Calculated properties

compound	case	theory	remark	result
m-HfO2 (-101) slab in vacuum (P21/c, 8 cation layers)	with 3 × (O replaced by NH) on each face per 35 Å² cell	HSE06 on r2SCAN+rVV10 geometries	not checked against measurements; sensitive to the arrangement of H	size of the vacuum-level shift from one face to the other 0.01 eV; ionization potential change ΔI compared with the bare slab (bulk valence band top to vacuum level, both faces averaged) -1.67 eV
a free-standing (110) film of 6 cation layers cut from tetragonal (P42/nmc) Hf0.5Zr0.5O2	indexed on a 3.6 × 3.6 × 5.2 Å cell, Hf and Zr in alternate planes, with 2 HF taken up on each face per 26 Å² cell	LDA on r2SCAN+rVV10 geometries	not checked against measurements; it may have no barrier to the lower form; sensitive to the arrangement of H; only metastable	size of the vacuum-level shift from one face to the other 0.00 eV
m-ZrO2 (100) slab in vacuum (P21/c, 6 cation layers)	with 1 × (O replaced by NH) on each face per 28 Å² cell	r2SCAN+rVV10	not checked against measurements; sensitive to the arrangement of H	size of the vacuum-level shift from one face to the other 0.00 eV; ionization potential change ΔI compared with the bare slab (bulk valence band top to vacuum level, both faces averaged) -1.44 eV